Relaxed structures from a DFT study of the ligand transfer F* + BCl3 → Cl* + BFCl2, which hands Cl to a top Zr atom (originally bonded to 6 F) on β-ZrF4(100)

They can include metastable forms and reference structures, such as a clean host or a free molecule. Learned potentials proposed many of the starting structures, and made any amorphous part.

A slab (BCl3F128Zr32), relaxed in r2SCAN+rVV10 with the first 54 atoms held:
164
Lattice="12.5928 0 0 3.1541 12.1914 0 0 0 30" pbc="T T F"
F 8.293 0.229 6.013
F 3.203 1.425 6
F 3.574 6.325 6.014
F 11.076 7.521 6
F 10.513 4.226 6.604
F 6.764 6.041 6.618
F 5.794 10.322 6.604
F 14.638 12.137 6.618
F 1.495 4.386 6.896
F 9.369 10.482 6.896
F 5.878 0.895 7.079
F 13.751 6.991 7.079
F 4.005 3.724 7.285
F 11.879 9.819 7.285
Zr 4.113 1.719 7.613
Zr 2.83 5.574 7.57
Zr 11.987 7.815 7.613
Zr 10.704 11.67 7.57
F 10.845 2.102 8.087
F 6.126 8.197 8.088
F 8.74 5.354 8.188
F 4.021 11.45 8.188
F 11.486 5.972 8.32
F 6.767 12.068 8.32
F 4.787 5.819 8.4
F 12.66 11.915 8.4
Zr 11.532 0.152 8.48
Zr 10.416 4.125 8.471
Zr 6.812 6.248 8.48
Zr 5.697 10.221 8.471
F 7.436 0.999 9.049
F 2.662 2.151 9
F 2.717 7.094 9.049
F 10.536 8.247 9.001
F 0.376 1.393 9.327
F 5.309 2.244 9.284
F 8.855 3.015 9.265
F 12.305 3.808 9.312
F 6.688 4.335 9.289
F 8.249 7.488 9.327
F 13.182 8.34 9.285
F 4.135 9.111 9.265
F 7.586 9.904 9.312
F 14.561 10.431 9.289
F 2.225 4.56 9.396
F 10.1 10.656 9.396
F 10.72 0.757 10.428
Zr 7.088 2.545 10.386
Zr 1.327 2.974 10.4
F 10.132 5.055 10.414
F 6.001 6.853 10.428
Zr 2.369 8.641 10.386
Zr 9.201 9.069 10.4
F 5.413 11.15 10.414
F 6.21 0.952 11.437
F 1.831 1.191 11.447
F 14.073 7.055 11.446
F 8.641 1.644 11.488
F 3.086 3.338 11.5
F 8.031 4.055 11.46
F 13.385 4.647 11.535
F 9.708 7.292 11.451
F 3.92 7.739 11.491
F 10.975 9.442 11.481
F 3.309 10.15 11.462
F 8.676 10.736 11.543
F 12.283 2.459 11.564
F 5.624 3.479 11.554
F 7.562 8.556 11.568
F 13.498 9.566 11.558
Zr 9.382 5.392 12.344
Zr 4.663 11.486 12.343
F 12.214 0.097 12.367
Zr 10.607 1.466 12.367
F 10.295 3.49 12.386
F 7.491 6.192 12.36
Zr 5.889 7.559 12.368
F 5.571 9.582 12.39
F 5.087 5.687 12.746
F 12.966 11.78 12.747
F 11.387 5.688 12.786
F 6.667 11.782 12.767
F 4.601 1.789 13.134
F 2.685 5.17 13.123
F 10.566 11.285 13.13
Zr 4.301 3.817 13.174
Zr 13.402 5.983 13.159
F 12.481 7.884 13.194
Zr 12.171 9.912 13.168
Zr 8.68 12.087 13.155
F 1.512 0.659 13.966
F 6.898 1.273 13.963
F 9.296 1.791 13.972
F 13.09 4.024 14.02
F 8.617 4.331 14.012
F 9.364 6.747 13.97
F 2.2 7.352 13.956
F 4.584 7.883 13.983
F 10.498 8.952 13.99
F 8.341 10.16 14.041
F 3.907 10.433 14.029
F 11.804 1.858 14.081
F 2.683 2.836 14.077
F 6.211 3.655 14.073
F 7.088 7.945 14.092
F 14.106 9.752 14.062
F 4.856 0.217 15.093
Zr 0.976 2.306 15.136
Zr 7.819 2.73 15.121
F 4.152 4.633 15.099
F 12.786 6.245 15.112
Zr 8.85 8.417 15.136
Zr 3.094 8.816 15.112
F 12.047 10.692 15.1
F 9.586 3.166 16.118
F 10.56 7.591 16.14
F 4.87 9.266 16.119
F 0.203 0.651 16.216
F 8.219 0.936 16.181
F 6.071 2.223 16.229
F 3.499 7.053 16.223
F 13.917 8.297 16.184
F 9.769 10.009 16.216
F 2.591 1.471 16.258
F 1.865 3.919 16.257
F 8.19 6.798 16.314
F 12.162 3.035 16.468
F 7.381 4.28 16.463
F 7.441 9.16 16.455
F 15.257 10.306 16.531
Zr 4.5 1.132 17.043
Zr 3.343 5.14 17.048
Zr 12.369 7.21 17.047
Zr 11.222 11.233 17.038
F 11.447 5.36 17.137
F 6.742 11.465 17.134
F 5.4 5.65 17.153
F 13.285 11.83 17.159
F 4.091 3.203 17.338
F 12 9.316 17.355
F 9.363 12.149 17.415
F 14.08 6.08 17.478
Zr 10.717 3.492 17.942
Zr 7.3 5.733 17.925
Zr 5.963 9.659 17.922
Zr 15.177 11.827 17.908
F 9.199 5.003 18.174
F 4.531 11.335 18.212
F 6.643 7.619 18.281
F 11.739 1.549 18.454
F 9.284 2.414 18.606
F 9.457 8.632 18.651
F 4.415 8.837 18.688
F 4.308 1.114 18.911
F 3.483 5.225 18.917
F 12.042 7.238 18.91
F 11.349 11.359 18.905
F 6.692 4.7 19.375
F 7.06 9.99 19.443
F 11.575 4.057 19.524
B 9.416 8.362 19.943
Cl 14.501 10.788 19.879
Cl 8.583 6.874 20.416
Cl 10.142 9.377 21.114

A slab (BCl3F128Zr32), relaxed in r2SCAN+rVV10 with the first 54 atoms held:
164
Lattice="12.5928 0 0 3.1541 12.1914 0 0 0 30" pbc="T T F"
F 8.293 0.229 6.013
F 3.203 1.425 6
F 3.574 6.325 6.014
F 11.076 7.521 6
F 10.513 4.226 6.604
F 6.764 6.041 6.618
F 5.794 10.322 6.604
F 14.638 12.137 6.618
F 1.495 4.386 6.896
F 9.369 10.482 6.896
F 5.878 0.895 7.079
F 13.751 6.991 7.079
F 4.005 3.724 7.285
F 11.879 9.819 7.285
Zr 4.113 1.719 7.613
Zr 2.83 5.574 7.57
Zr 11.987 7.815 7.613
Zr 10.704 11.67 7.57
F 10.845 2.102 8.087
F 6.126 8.197 8.088
F 8.74 5.354 8.188
F 4.021 11.45 8.188
F 11.486 5.972 8.32
F 6.767 12.068 8.32
F 4.787 5.819 8.4
F 12.66 11.915 8.4
Zr 11.532 0.152 8.48
Zr 10.416 4.125 8.471
Zr 6.812 6.248 8.48
Zr 5.697 10.221 8.471
F 7.436 0.999 9.049
F 2.662 2.151 9
F 2.717 7.094 9.049
F 10.536 8.247 9.001
F 0.376 1.393 9.327
F 5.309 2.244 9.284
F 8.855 3.015 9.265
F 12.305 3.808 9.312
F 6.688 4.335 9.289
F 8.249 7.488 9.327
F 13.182 8.34 9.285
F 4.135 9.111 9.265
F 7.586 9.904 9.312
F 14.561 10.431 9.289
F 2.225 4.56 9.396
F 10.1 10.656 9.396
F 10.72 0.757 10.428
Zr 7.088 2.545 10.386
Zr 1.327 2.974 10.4
F 10.132 5.055 10.414
F 6.001 6.853 10.428
Zr 2.369 8.641 10.386
Zr 9.201 9.069 10.4
F 5.413 11.15 10.414
F 6.203 0.955 11.44
F 1.829 1.193 11.449
F 14.087 7.048 11.44
F 8.639 1.645 11.491
F 3.092 3.336 11.498
F 8.028 4.057 11.461
F 13.39 4.642 11.542
F 9.706 7.289 11.45
F 3.924 7.743 11.49
F 10.964 9.437 11.494
F 3.311 10.154 11.455
F 8.67 10.742 11.534
F 12.279 2.462 11.562
F 5.623 3.472 11.559
F 7.563 8.556 11.567
F 13.497 9.575 11.553
Zr 9.382 5.392 12.345
Zr 4.661 11.486 12.343
F 12.211 0.099 12.365
Zr 10.608 1.465 12.366
F 10.288 3.488 12.387
F 7.495 6.195 12.367
Zr 5.889 7.56 12.368
F 5.574 9.585 12.393
F 5.091 5.684 12.746
F 12.961 11.783 12.744
F 11.386 5.681 12.776
F 6.668 11.784 12.774
F 2.689 5.173 13.126
F 12.48 7.881 13.141
F 10.558 11.267 13.131
F 4.608 1.787 13.172
Zr 4.3 3.817 13.175
Zr 13.401 5.988 13.159
Zr 12.176 9.911 13.171
Zr 8.682 12.081 13.157
F 6.914 1.266 13.95
F 1.506 0.655 13.967
F 9.306 1.794 13.984
F 13.089 4.048 14.045
F 8.617 4.34 14.023
F 9.38 6.757 13.973
F 2.189 7.349 13.968
F 4.58 7.882 13.976
F 8.354 10.122 14.013
F 3.883 10.43 14.008
F 11.81 1.866 14.078
F 2.666 2.839 14.06
F 6.221 3.66 14.074
F 7.082 7.945 14.095
F 10.551 8.934 14.056
F 14.088 9.738 14.071
F 4.888 0.16 15.105
Zr 0.975 2.306 15.141
Zr 7.817 2.726 15.115
F 4.16 4.624 15.103
F 12.725 6.29 15.094
Zr 8.847 8.414 15.139
Zr 3.105 8.817 15.122
F 12.046 10.741 15.094
F 9.575 3.196 16.129
F 4.883 9.317 16.083
F 0.219 0.67 16.232
F 8.218 0.952 16.193
F 2.617 1.444 16.234
F 6.051 2.191 16.191
F 3.52 7.045 16.204
F 13.935 8.291 16.2
F 9.755 10.047 16.192
F 1.879 3.876 16.267
F 8.12 6.764 16.258
F 10.481 7.602 16.254
F 12.152 3.051 16.469
F 7.356 4.219 16.522
F 7.458 9.128 16.499
F 15.233 10.322 16.501
Zr 3.339 5.132 17.046
Zr 12.373 7.228 17.048
Zr 11.221 11.242 17.026
Zr 4.501 1.11 17.054
F 13.284 11.833 17.13
F 11.44 5.383 17.16
F 5.393 5.687 17.193
F 6.775 11.434 17.186
F 4.108 3.2 17.331
F 12.005 9.335 17.319
F 14.083 6.045 17.398
F 9.385 12.158 17.463
Zr 7.297 5.73 17.908
Zr 15.161 11.826 17.9
Zr 10.712 3.526 17.954
Zr 5.954 9.607 17.95
F 9.209 5.122 18.242
F 4.491 11.252 18.155
F 11.669 1.55 18.434
F 6.851 7.635 18.437
F 4.41 8.628 18.513
F 9.232 2.525 18.631
F 4.316 1.146 18.921
F 3.457 5.205 18.914
F 12.28 7.26 18.918
F 11.435 11.405 18.901
Cl 9.496 8.987 19.258
F 11.621 4.046 19.517
F 6.793 4.926 19.527
F 6.586 10.157 19.633
Cl 14.536 10.774 19.874
B 10.145 9.982 20.583
F 11.271 9.603 21.117
Cl 9.242 11.322 21.189
